At the BEEF-vdW level, trigonal C2 Nb3 P2 Zr1 (P3m1, #156) shows a DOS within ~0.2 eV of EF of 0.258 states/eV per atom.